First-principles data

Within DD-r²SCAN, a pair made of N at the O position and an In vacancy defect in InGaZnO<sub>4</sub> in P2/m (ordered cation arrangement, most stable geometry at each charge q) (remark: the supercell may bias an open shell's anisotropy; not checked against measurements) is found to have a lowest principal value of the elastic dipole (positive if it expands the crystal) (charge 0) of -0.9 eV, a middle principal value of the elastic dipole (positive if it expands the crystal) (charge 0) of 5.7 eV and a highest principal value of the elastic dipole (positive if it expands the crystal) (charge 0) of 15.3 eV.

Se at the N position in 2H-AlN (ground-state structure at each charge state q) was studied in r2SCAN (remark: not checked against measurements), where its lowest principal value of the elastic dipole (positive if it expands the crystal) (charge +1, Fermi level at the valence band top) equals 18.2 eV, its middle principal value of the elastic dipole (positive if it expands the crystal) (charge +1, Fermi level at the valence band top) equals 18.2 eV and its highest principal value of the elastic dipole (positive if it expands the crystal) (charge +1, Fermi level at the valence band top) equals 25.3 eV.

Within HSE06, a pair made of an O vacancy defect and an O vacancy defect in ordered Hf<sub>0.5</sub>Zr<sub>0.5</sub>O<sub>2</sub> in Pc (chemically ordered alloy, most stable configuration at every charge state) (remark: the pair may not be bound; not checked against measurements) is found to have a lowest principal value of the elastic dipole (positive if it expands the crystal) (charge +4, Fermi level at the valence band top) of -6.2 eV, a middle principal value of the elastic dipole (positive if it expands the crystal) (charge +4, Fermi level at the valence band top) of -1.0 eV and a highest principal value of the elastic dipole (positive if it expands the crystal) (charge +4, Fermi level at the valence band top) of 6.1 eV.

Within DD-r²SCAN, S at the C position in 4H-SiC (ground-state structure at each charge state q) (remark: not checked against measurements) is found to have a lowest principal value of the elastic dipole (positive if it expands the crystal) (charge +2, Fermi level at the valence band top) of 8.1 eV, a middle principal value of the elastic dipole (positive if it expands the crystal) (charge +2, Fermi level at the valence band top) of 17.0 eV and a highest principal value of the elastic dipole (positive if it expands the crystal) (charge +2, Fermi level at the valence band top) of 17.0 eV.

Co at the Mo position in alpha-MoSi<sub>2</sub> in I4/mmm was studied in RPBE (remark: not checked against measurements), where its lowest principal value of the elastic dipole (positive if it expands the crystal) equals -5.8 eV, its middle principal value of the elastic dipole (positive if it expands the crystal) equals -3.1 eV and its highest principal value of the elastic dipole (positive if it expands the crystal) equals -3.1 eV.

Within PBEsol, H in an interstitial position in hexagonal GeO<sub>2</sub> (in the lowest-lying minimum on its diffusion path) (remark: a rival form or path lies close; not checked against measurements) is found to have a lowest principal value of the elastic dipole (positive if it expands the crystal) (charge +1, Fermi level at the valence band top) of -2.6 eV, a middle principal value of the elastic dipole (positive if it expands the crystal) (charge +1, Fermi level at the valence band top) of 0.7 eV and a highest principal value of the elastic dipole (positive if it expands the crystal) (charge +1, Fermi level at the valence band top) of 2.0 eV.

Within HSE06, Ir at the Si position in α-quartz SiO<sub>2</sub> (ground-state structure at each charge state q) (remark: the supercell may bias an open shell's anisotropy; not checked against measurements) is found to have a lowest principal value of the elastic dipole (positive if it expands the crystal) (charge -1, Fermi level at the valence band top) of -7.3 eV, a middle principal value of the elastic dipole (positive if it expands the crystal) (charge -1, Fermi level at the valence band top) of 6.3 eV and a highest principal value of the elastic dipole (positive if it expands the crystal) (charge -1, Fermi level at the valence band top) of 8.8 eV.

Within HSEsol, Cd at the Al position in corundum (Al<sub>2</sub>O<sub>3</sub>) (ground-state structure at each charge state q) (remark: the supercell may bias an open shell's anisotropy; not checked against measurements) is found to have a lowest principal value of the elastic dipole (positive if it expands the crystal) (charge +1, Fermi level at the valence band top) of 14.6 eV, a middle principal value of the elastic dipole (positive if it expands the crystal) (charge +1, Fermi level at the valence band top) of 14.6 eV and a highest principal value of the elastic dipole (positive if it expands the crystal) (charge +1, Fermi level at the valence band top) of 20.4 eV.

Ta in an interstitial position in diamond cubic Si (in the lowest-lying minimum on its diffusion path) was studied in r2SCAN (remark: this method missed its lab check), where its lowest principal value of the elastic dipole (positive if it expands the crystal) (charge +1, Fermi level at the valence band top) equals 5.2 eV, its middle principal value of the elastic dipole (positive if it expands the crystal) (charge +1, Fermi level at the valence band top) equals 5.2 eV and its highest principal value of the elastic dipole (positive if it expands the crystal) (charge +1, Fermi level at the valence band top) equals 5.5 eV.

Si at the Hf position in polar orthorhombic HfO<sub>2</sub> in Pca2<sub>1</sub> (ground-state structure at each charge state q) was studied in HSE06 (remark: not checked against measurements), where its lowest principal value of the elastic dipole (positive if it expands the crystal) (charge 0) equals -13.1 eV, its middle principal value of the elastic dipole (positive if it expands the crystal) (charge 0) equals -6.7 eV and its highest principal value of the elastic dipole (positive if it expands the crystal) (charge 0) equals 7.5 eV.

Within HSE06, a vacancy of Al in rhombohedral LaAlO3 in R-3c (in its lowest form at each charge) (remark: rough, as the host's stress is far from linear; not checked against measurements) is found to have a lowest principal value of the elastic dipole (positive if it expands the crystal) (charge -3, Fermi level at the valence band top) of 11.9 eV, a middle principal value of the elastic dipole (positive if it expands the crystal) (charge -3, Fermi level at the valence band top) of 11.9 eV and a highest principal value of the elastic dipole (positive if it expands the crystal) (charge -3, Fermi level at the valence band top) of 13.2 eV.

B on Si's site next to a vacancy of N in beta-Si3N4 in P63/m (in its lowest form at each charge) was studied in HSE06 (remark: not checked against measurements), where its lowest principal value of the elastic dipole (positive if it expands the crystal) (charge 0) equals -18.9 eV, its middle principal value of the elastic dipole (positive if it expands the crystal) (charge 0) equals -18.7 eV and its highest principal value of the elastic dipole (positive if it expands the crystal) (charge 0) equals -3.1 eV.

N on C's site next to a vacancy of C in C in Fd-3m (in its lowest form at each charge) was studied in HSEsol, where its lowest principal value of the elastic dipole (positive if it expands the crystal) (charge -1, Fermi level at the valence band top) equals -4.8 eV, its middle principal value of the elastic dipole (positive if it expands the crystal) (charge -1, Fermi level at the valence band top) equals -4.8 eV and its highest principal value of the elastic dipole (positive if it expands the crystal) (charge -1, Fermi level at the valence band top) equals 8.1 eV.

Cl on O's site next to interstitial H in Cu2O in Pn-3m (in its lowest form at each charge) was studied in HSEsol (remark: the supercell may bias an open shell's anisotropy; not checked against measurements), where its lowest principal value of the elastic dipole (positive if it expands the crystal) (charge +1, Fermi level at the valence band top) equals 4.6 eV, its middle principal value of the elastic dipole (positive if it expands the crystal) (charge +1, Fermi level at the valence band top) equals 5.8 eV and its highest principal value of the elastic dipole (positive if it expands the crystal) (charge +1, Fermi level at the valence band top) equals 10.0 eV.

Cl in an interstitial position in monoclinic Ga<sub>2</sub>O<sub>3</sub> (in the lowest-lying minimum on its diffusion path) was studied in r2SCAN (remark: a rival form or path lies close; not checked against measurements), where its lowest principal value of the elastic dipole (positive if it expands the crystal) (charge +1, Fermi level at the valence band top) equals 15.0 eV, its middle principal value of the elastic dipole (positive if it expands the crystal) (charge +1, Fermi level at the valence band top) equals 18.2 eV and its highest principal value of the elastic dipole (positive if it expands the crystal) (charge +1, Fermi level at the valence band top) equals 36.6 eV.

N in an interstitial position in hexagonal La<sub>2</sub>O<sub>3</sub> (in the lowest-lying minimum on its diffusion path) was studied in PBEsol (remark: not checked against measurements), where its lowest principal value of the elastic dipole (positive if it expands the crystal) (charge +3, Fermi level at the valence band top) equals 7.3 eV, its middle principal value of the elastic dipole (positive if it expands the crystal) (charge +3, Fermi level at the valence band top) equals 8.8 eV and its highest principal value of the elastic dipole (positive if it expands the crystal) (charge +3, Fermi level at the valence band top) equals 17.4 eV.

Co at the In position in bixbyite In<sub>2</sub>O<sub>3</sub> in Ia-3 (ground-state structure at each charge state q) was studied in HSE06 (remark: the supercell may bias an open shell's anisotropy; not checked against measurements), where its lowest principal value of the elastic dipole (positive if it expands the crystal) (charge 0) equals -9.4 eV, its middle principal value of the elastic dipole (positive if it expands the crystal) (charge 0) equals -8.0 eV and its highest principal value of the elastic dipole (positive if it expands the crystal) (charge 0) equals -7.4 eV.

Ti at the Si position in sinoite (Si<sub>2</sub>N<sub>2</sub>O) (ground-state structure at each charge state q) was studied in DD-r²SCAN (remark: not checked against measurements), where its lowest principal value of the elastic dipole (positive if it expands the crystal) (charge 0) equals 4.6 eV, its middle principal value of the elastic dipole (positive if it expands the crystal) (charge 0) equals 9.0 eV and its highest principal value of the elastic dipole (positive if it expands the crystal) (charge 0) equals 10.6 eV.

Within DD-r²SCAN, Si on Hf's site in HfSiO4 in I41/amd (in its lowest form at each charge) (remark: not checked against measurements) is found to have a lowest principal value of the elastic dipole (positive if it expands the crystal) (charge -2, Fermi level at the valence band top) of 12.1 eV, a middle principal value of the elastic dipole (positive if it expands the crystal) (charge -2, Fermi level at the valence band top) of 17.5 eV and a highest principal value of the elastic dipole (positive if it expands the crystal) (charge -2, Fermi level at the valence band top) of 20.2 eV.

Cl in an interstitial position in CuAu-I ordered In<sub>0.5</sub>Ga<sub>0.5</sub>As (chemically ordered alloy, most stable configuration on the diffusion path) was studied in r2SCAN (remark: a rival form or path lies close; not checked against measurements), where its lowest principal value of the elastic dipole (positive if it expands the crystal) (charge +1, Fermi level at the valence band top) equals 5.5 eV, its middle principal value of the elastic dipole (positive if it expands the crystal) (charge +1, Fermi level at the valence band top) equals 6.3 eV and its highest principal value of the elastic dipole (positive if it expands the crystal) (charge +1, Fermi level at the valence band top) equals 20.3 eV.

Within r2SCAN, Ag at the Ta position in theta-TaN in P-6m2 (remark: not checked against measurements) is found to have a lowest principal value of the elastic dipole (positive if it expands the crystal) of -2.2 eV, a middle principal value of the elastic dipole (positive if it expands the crystal) of 8.8 eV and a highest principal value of the elastic dipole (positive if it expands the crystal) of 8.8 eV.

O in an interstitial position in zinc-blende AlAs in F-43m (in the lowest-lying minimum on its diffusion path) was studied in DD-r²SCAN (remark: a rival form or path lies close; not checked against measurements), where its lowest principal value of the elastic dipole (positive if it expands the crystal) (charge 0) equals 2.4 eV, its middle principal value of the elastic dipole (positive if it expands the crystal) (charge 0) equals 2.9 eV and its highest principal value of the elastic dipole (positive if it expands the crystal) (charge 0) equals 13.6 eV.

A pair made of Ga at the Ti position and a Ti vacancy defect in C54 TiSi<sub>2</sub> in Fddd (in the lowest-lying minimum on its diffusion path) was studied in RPBE (remark: not checked against measurements), where its lowest principal value of the elastic dipole (positive if it expands the crystal) equals -5.0 eV, its middle principal value of the elastic dipole (positive if it expands the crystal) equals 1.8 eV and its highest principal value of the elastic dipole (positive if it expands the crystal) equals 4.8 eV.

Interstitial Hf in zinc-blende SiGe in F-43m (an ordered alloy, in the lowest form on its migration path) was studied in r2SCAN (remark: not checked against measurements), where its lowest principal value of the elastic dipole (positive if it expands the crystal) (charge 0) equals 7.0 eV, its middle principal value of the elastic dipole (positive if it expands the crystal) (charge 0) equals 8.2 eV and its highest principal value of the elastic dipole (positive if it expands the crystal) (charge 0) equals 8.2 eV.

Within r2SCAN, a pair made of Li at the Mg position and a Mg vacancy defect in MgO in Fm-3m (ground-state structure at each charge state q) (remark: the supercell may bias an open shell's anisotropy; not checked against measurements) is found to have a lowest principal value of the elastic dipole (positive if it expands the crystal) (charge 0) of -2.4 eV, a middle principal value of the elastic dipole (positive if it expands the crystal) (charge 0) of 5.6 eV and a highest principal value of the elastic dipole (positive if it expands the crystal) (charge 0) of 8.4 eV.

H in an interstitial position in zinc-blende GaP (in the lowest-lying minimum on its diffusion path) was studied in HSE06 (remark: not checked against measurements), where its lowest principal value of the elastic dipole (positive if it expands the crystal) (charge -1, Fermi level at the valence band top) equals -0.2 eV, its middle principal value of the elastic dipole (positive if it expands the crystal) (charge -1, Fermi level at the valence band top) equals 1.9 eV and its highest principal value of the elastic dipole (positive if it expands the crystal) (charge -1, Fermi level at the valence band top) equals 1.9 eV.

Within DD-r²SCAN, a pair made of Si at the Zr position and an O vacancy defect in monoclinic ZrO<sub>2</sub> in P2<sub>1</sub>/c (ground-state structure at each charge state q) (remark: the supercell may bias an open shell's anisotropy; not checked against measurements) is found to have a lowest principal value of the elastic dipole (positive if it expands the crystal) (charge -1, Fermi level at the valence band top) of -2.0 eV, a middle principal value of the elastic dipole (positive if it expands the crystal) (charge -1, Fermi level at the valence band top) of 3.8 eV and a highest principal value of the elastic dipole (positive if it expands the crystal) (charge -1, Fermi level at the valence band top) of 9.3 eV.

A pair made of a substitutional Ni impurity and a single vacancy in bcc Ta (in the lowest-lying minimum on its diffusion path) was studied in PBEsol (remark: this method missed its lab check), where its lowest principal value of the elastic dipole (positive if it expands the crystal) equals -20.0 eV, its middle principal value of the elastic dipole (positive if it expands the crystal) equals -20.0 eV and its highest principal value of the elastic dipole (positive if it expands the crystal) equals -19.1 eV.

Within RPBE, a substitutional Y impurity in hcp Co in P6<sub>3</sub>/mmc (remark: this method missed its lab check) is found to have a lowest principal value of the elastic dipole (positive if it expands the crystal) of 16.7 eV, a middle principal value of the elastic dipole (positive if it expands the crystal) of 16.7 eV and a highest principal value of the elastic dipole (positive if it expands the crystal) of 19.7 eV.

Ru in an interstitial position in wurtzite GaN in P6<sub>3</sub>mc (ground-state structure at each charge state q) was studied in DD-r²SCAN (remark: the spin is unsure; a doubtful electronic state; not checked against measurements), where its lowest principal value of the elastic dipole (positive if it expands the crystal) (charge 0) equals 24.0 eV, its middle principal value of the elastic dipole (positive if it expands the crystal) (charge 0) equals 24.8 eV and its highest principal value of the elastic dipole (positive if it expands the crystal) (charge 0) equals 33.0 eV.

Within RPBE, Pt on Rh's site next to a vacancy of Rh in Rh in Fm-3m (in the lowest form on its migration path) (remark: a rival form or path lies close; the same calculation in PBEsol missed its lab check) is found to have a lowest principal value of the elastic dipole (positive if it expands the crystal) of -5.2 eV, a middle principal value of the elastic dipole (positive if it expands the crystal) of -5.2 eV and a highest principal value of the elastic dipole (positive if it expands the crystal) of -5.0 eV.